Calculated properties

Compound; Space group; System; Functional; Remark; Result
RbNaTeBr4Cl2; C2; -; r2SCAN; without LO-TO splitting; highest phonon wavenumber at q = 0 (without LO–TO splitting) 248 1/cm
Sc2Ru3Pt; R-3m; -; r2SCAN; -; "near-Fermi-level density of states (DOS, window half-width ≈ 0.2 eV) 0.637 states/eV per atom; G_VRH 75.60 GPa; polycrystalline Young's modulus (Hill) 201.7 GPa; elastic tensor component C11 312.5 GPa; elastic tensor component C12 192.0 GPa; elastic tensor component C13 121.9 GPa"
Sb3O4I; P4/mmm; -; PBEsol; -; Debye temperature from elastic constants 314.3 K
RbAlSi; P-6m2; -; PET-MAD-S 1.6 (machine-learned potential); -; heat of formation -0.08 eV/atom
KHgF; P4/nmm; -; PET-MAD-S 1.6 (machine-learned potential); -; lowest q = 0 optical phonon frequency ν_opt (minus sign if imaginary) 16.80 1/cm
HfZrSnS6; P312; -; TASK; -; conduction-band effective mass 0.54 m₀
CsYHgBr6; P312; at 1 GPa; PBEsol; -; cell volume per atom 36.2 Å³/atom
ZrTe2S; P21/m; constrained to the TiTe2S lattice; rVV10; without LO-TO splitting; highest phonon wavenumber at q = 0 (without LO–TO splitting) 315 1/cm
Ca2Pd3Au; R-3m; -; PET-OMat-S (machine-learned potential); -; "elastic tensor component C44 34.49 GPa; Poisson's ratio (Voigt–Reuss–Hill average) 0.314; longitudinal sound velocity vl (polycrystalline) 4.117 km s⁻¹; isotropic aggregate VS 2.143 km s⁻¹; Debye temperature from elastic constants 263.5 K"
Hf2PdAg3; P4mm; -; MS-B86bl; -; calculated bandgap 0.00 eV
Mn4Zn3GaPb4; Amm2; -; AM05; not the ground state; net spin moment 1.10 μ_B/atom
InGa2P2As; I-4m2; at 0.5 GPa; r2SCAN; -; "lowest q = 0 optical phonon frequency ν_opt (minus sign if imaginary) 72.77 1/cm; mean κ_lat (T = 300 K) 36.60 W/(m·K); lattice thermal conductivity perpendicular to the c axis at 300 K 39.97 W/(m·K); directionally averaged lattice thermal conductivity at 300 K without isotope scattering 37.39 W/(m·K)"